hydroxylated monoclinic HfO2 (001) facet with 7.6 μ-OH groups per nm², surface Hf atom (bonded to 6 O, and to N of the adsorbate; 0.9 Å below the adsorbate-free surface's top heavy atom) beside the adsorbed product of the step O-H* + Ta(NtBu)(NEt2)3 → O-Ta(NtBu)(NEt2)2* + HNEt2, coverage 0.95 per nm²
functional: HSE06 ΔSCF on r2SCAN+rVV10 geometries
remark: its lab check passed, but had no case like this; the product may have lower forms; less sure for a transition metal in a compound
Hf 4f7/2 binding energy shift relative to the substrate peak: -0.04 eV

Ge, nearest-neighbor S_Ge–B_Ge pair, at the measured lattice, charge +1, atom: B with 3 Ge at 2.09 Å, part of the defect
functional: r2SCAN
ground-state partial charge on boron from Bader analysis: -0.23 e

4H-SiC (P6_3mc), nearest-neighbor O_i–P_C pair, 4H polytype, charge 0, spin 1/2, on the quasi-cubic site of C, about C1 symmetry, nucleus: P with 1 O at 1.56 Å and 3 Si at 2.11 to 2.14 Å, part of the defect, 2.91 Å from the atom with the most spin
functional: r2SCAN on HSE06 geometries
remark: this charge is never the stable one; probably depends on the cell's size; sensitive to the k-mesh; the isotropic part lacks core polarization
isotropic component of the phosphorus-31 hyperfine tensor: 110 MHz
³¹P anisotropic hyperfine coupling constant b (A∥ = a + 2b): 19.2 MHz

a 3-atom Nb cluster on Ta(110), lowest form found, unreacted with the surface
functional: PBEsol
remark: the same calculation in r2SCAN+rVV10 missed its lab check
average adatom–adatom binding energy per atom of the cluster, isolated-adatom reference (positive = attractive): 0.57 eV
dissociation energy for loss of one atom as an isolated adatom: 0.91 eV
energy per atom relative to the bulk metal: 0.63 eV

elementary step Si3H8* → SiH3SiH2SiH2* + H* on NiSi(111) (Ni/Si termination, PF3 precoverage 2.6 nm⁻²), 1.16 nm² cell
functional: optB88-vdW//rev-vdW-DF2
remark: the same calculation in rev-vdW-DF2 missed its lab check on clean surfaces' barriers
activation energy of the reverse reaction from the separately adsorbed products: 1.58 eV
change in apparent activation energy relative to the clean surface, both measured from the gas phase: 0.24 eV

zircon-type HfSiO4, nearest-neighbor V_O–V_O pair, charge -2
functional: r2SCAN
remark: such values missed their lab check
initial-state ΔBE(O 1s) vs. defect-free crystal (single atom at r = 3.3 Å from defect center): -1.24 eV
O 1s BE shift vs. the defect-free crystal in the initial-state approximation (single atom 3.5 Å from the defect centre, 3rd highest in value of 3 environments at this distance): -0.95 eV
oxygen 1s initial-state chemical shift in binding energy, referenced to the perfect lattice, for the atom with the 2nd highest value among 3 distinct kinds lying 3.5 Å from the centre of the defect: -0.48 eV
oxygen 1s initial-state core-level shift (CLS) in binding energy with respect to the pristine crystal, for the one atom with the highest value among 3 inequivalent types 3.5 Å from the center of the defect: -0.30 eV
initial-state ΔBE(O 1s) vs. defect-free crystal (single atom at r = 3.7 Å from defect center): -0.91 eV
initial-state ΔBE(O 1s) vs. defect-free crystal (single atom at r = 4.1 Å from defect center): -1.33 eV

the aqueous oxidation of the Si-Si bond of SiH(SiH3)2-SiH3 (a cluster model of silicon) by H2O2, 1 further explicit water, etchant at 1 mol/L, multistep oxidation
functional: B3LYP-D4/C-PCM
remark: this method missed its lab check
ΔG at 25 °C from the lower to the upper of the two points defining the ωB97M-V barrier: 147.3 kJ mol⁻¹

amorphous oxide of In and Zn in the atomic ratio 1:5, O atom (bonded to 2 In and 2 Zn; 3.10 Å from the defect) at interstitial H (charge -1; as a hydroxyl; nearest metals Zn at 2.5 Å, Zn at 2.6 Å, Zn at 2.6 Å, Zn at 2.7 Å and In at 2.7 Å)
functional: LAK on r2SCAN geometries
remark: such values missed their lab check; a learned potential made the glass; it may ionize in a larger cell; metals trap two of the electrons, and in HSE06 such forms are almost never as stable as charge +1; includes a lasting rearrangement of the glass
¹⁷O C_Q: 2.62 MHz

Rh(acac)3 adsorbed on B-precovered Rh(211) (11.2 B/nm²), 1.78 nm² cell, acac: acetylacetonate
functional: r2SCAN+rVV10//rev-vdW-DF2
remark: the same calculation in rev-vdW-DF2 missed its lab check on clean surfaces; the surface itself rearranges; the slab's lower magnetic state isn't used
Ead (negative = bound): -3.14 eV

bare (1-102)-oriented α-Al2O3 substrate, ordered monolayer of the alcohol C4H10O (R-OH → RO* + H*, R = butyl, H* on a surface anion)
functional: rev-vdW-DF2
remark: not checked against measurements; a small difference, which magnifies errors; at one density or more, protons moved, so the layer isn't quite the equation's product
incremental reaction energy per added molecule (2.74 → 4.11 nm⁻², negative if exothermic): -2.0 eV

OH-terminated α-cristobalite SiO2(101) with 4.9 OH nm⁻² as single silanols, reaction O-H* + Ta(OMe)5 → O-Ta(OMe)4* + MeOH (first ligand exchange), 1.63 nm² cell
functional: HSE06-D3(BJ)//r2SCAN+rVV10
energy of the slab's lowest unoccupied state relative to the vacuum level after reaction and removal of any gas-phase product: -1.25 eV

Al, nearest-neighbor V_Al–Au_Al pair, in the lowest form on its migration path
functional: r2SCAN
remark: a rival form or path lies close; the same calculation in PBEsol missed its lab check
defect relaxation volume: -4.5 Å³

the reaction Ir(CH2CHCH2)(CO)3* + O* → Ir(CH2CHCH)(CO)3* + OH* on Ir(111) precovered with 7.4 O per nm², 1.61 nm² cell
functional: rev-vdW-DF2
remark: the barrier may be far too high, as the path may not begin at the reactant's lowest pose
carbon-hydrogen distance in the activated complex (bond being broken): 1.25 Å
H–O distance in the transition state, forming bond: 1.36 Å
ν‡ (magnitude of the imaginary frequency, fixed slab): 882 cm^-1
net Bader charge on the adsorbate in the activated complex: -0.54 e
ZPE correction to the forward barrier: -0.16 eV

h-BN (P6_3/mmc), nearest-neighbor H_i–C_N pair, at the measured lattice, charge -1, spin 1/2, about C3v symmetry, nucleus: B with 3 N at 1.45 Å, 3.32 Å from the atom with the most spin, mean of 3 alike
functional: PBEsol on HSE06 geometries
remark: this charge is never the stable one
isotropic ¹¹B hyperfine coupling constant: 2.05 MHz
dipolar hyperfine coupling T of ¹¹B (A∥ = a_iso + 2T): 1.93 MHz
CQ(¹¹B): 3.33 MHz
net spin within the atom's Voronoi cell: 0.026 electrons

baddeleyite (ZrO2), Ru_Zr, charge +1, spin 3/2, about C1 symmetry, nucleus: Zr with 7 O at 2.04 to 2.25 Å, 3.2 Å from the atom with the most spin
functional: PBEsol on HSE06 geometries
remark: hardly checked against measurements for such a metal; the isotropic part lacks core polarization
⁹¹Zr anisotropic hyperfine coupling constant b (A∥ = a + 2b): -1.16 MHz

fluorine substituting for oxygen in amorphous indium gallium zinc oxide (In:Ga:Zn = 1:1:2), at an O site originally bonded to Zn at 1.93 Å, Zn at 2.01 Å, In at 2.08 Å, Zn at 2.11 Å
functional: HSE06 (relaxed in HSE06)
remark: a learned potential made the glass; not checked against measurements; one site in one model; one of its charges may have a lower form; includes a lasting rearrangement of the glass
trap depth Ec − Et (1−/1+): -0.30 eV